DFT results

PBEsol predicts that intermetallic CoFe3 [#123] has an a-axis length of 2.796 Å, a lattice parameter c of 5.624 Å, a mass per unit volume of 8.551 g cm⁻³, a nearest-neighbor distance averaged over all atoms of 2.424 Å, a minimum first-shell coordination distance d_min of Co of 2.422 Å and a maximum first-shell Co–neighbour separation r_max of 2.422 Å.

PBEsol gives a sheet of PtAsF an a-axis length of 3.409 Å, a nearest-neighbor distance averaged over all atoms of 2.332 Å, a distance between the outermost atomic planes of 2.553 Å, a minimum first-shell coordination distance d_min of Pt of 2.303 Å and a maximum first-shell Pt–neighbour separation r_max of 2.391 Å.

PBEsol gives w-BN (ε_biax = -2% in the (11-20) plane) an a-axis length of 2.508 Å, a lattice parameter c of 4.121 Å, a mass per unit volume of 3.628 g cm⁻³, a nearest-neighbor distance averaged over all atoms of 1.534 Å, a minimum first-shell coordination distance d_min of B of 1.534 Å and a maximum first-shell B–neighbour separation r_max of 1.551 Å. In the lab, unstrained BN (w-BN, wurtzite-like, P63mc) shows a density of 3.49 g/cm³. In the lab, unstrained BN (wurtzite (B4), P63mc) shows a = 2.55, c = 4.215 Å (X-ray powder diffraction).

PBEsol predicts that GePd2Si [#11] has an a-axis length of 5.667 Å, a unit cell dimension b of 3.474 Å, a lattice parameter c of 6.175 Å, a mass per unit volume of 8.568 g cm⁻³, a nearest-neighbor distance averaged over all atoms of 2.451 Å and a conventional unit-cell parameter β of 90.09 degrees.

PBE+D3(BJ) predicts that AgGaSSe [Pm] (-1.5% biaxial strain in the (010) plane) (remark: doubtful) has an a-axis length of 3.785 Å and a maximum first-shell Ag–neighbour separation r_max of 2.721 Å.

PBEsol predicts that InGa3Al2N6 [Cm] (+3% biaxial strain in the (010) plane) has an a-axis length of 17.28 Å, a unit cell dimension b of 3.152 Å, a lattice parameter c of 5.362 Å, a mass per unit volume of 5.254 g cm⁻³, a nearest-neighbor distance averaged over all atoms of 1.955 Å and a minimum first-shell coordination distance d_min of Ga of 1.946 Å.

PBEsol gives intermetallic AgCuCoAl [#216] (at 10 GPa) an a-axis length of 5.796 Å, a mass per unit volume of 8.780 g cm⁻³, a nearest-neighbor distance averaged over all atoms of 2.510 Å and a mean distance d_avg of the 8 nearest atoms from the Al site of 2.510 Å.

PBE predicts that intermetallic Ta4MoWCo2 [#123] (ε_biax = +0.75% in the (110) plane) has an a-axis length of 4.474 Å, a lattice parameter c of 6.373 Å, a mass per unit volume of 14.60 g cm⁻³, a nearest-neighbor distance averaged over all atoms of 2.745 Å, a minimum first-shell coordination distance d_min of Mo of 2.744 Å and a maximum first-shell Mo–neighbour separation r_max of 2.744 Å.